r2SCAN+U+rVV10 predicts that NH4VO(PO4)·H2O (space group P21) (remark: without LO-TO splitting) has a highest Γ-point phonon frequency of 3537 cm-1.
r2SCAN predicts that D03 Ta3W (space group Fm-3m) has a relative volume increase due to zero-point motion of 0.18 % of volume, an equilibrium volume at 300 K of 17.47 Å³ per atom, a ρ(300 K) of 17.26 g/cc, a static bulk modulus of 228 GPa, a bulk modulus B at 0 K of 226 GPa and a bulk modulus B at 300 K of 224 GPa.
r2SCAN gives Ca2Ta2O7 (space group C2/m) a vibrational Helmholtz free energy at 50 K of 66 meV per atom, a vibrational Helmholtz free energy at 100 K of 64 meV per atom, a vibrational Helmholtz free energy at 200 K of 53 meV per atom, a vibrational Helmholtz free energy at 298 K of 35 meV per atom, a vibrational Helmholtz free energy at 600 K of -57 meV per atom and a vibrational Helmholtz free energy at 1000 K of -235 meV per atom.
r2SCAN+U gives GdMnO3 (space group Pnma) (at 300 K) a κL along a in a single 100 nm grain of 3.4 W/mK, a single-grain lattice thermal conductivity κl (b axis, 100 nm grain) of 5.0 W/mK and a single-grain lattice thermal conductivity κl (c axis, 100 nm grain) of 3.7 W/mK.